GeSiO4 [P-421m], (001) surface, 5.6 Å film by LDA (remark: doubtful: it includes the strain energy of another functional's geometry) => surface formation energy 1.75 J/m2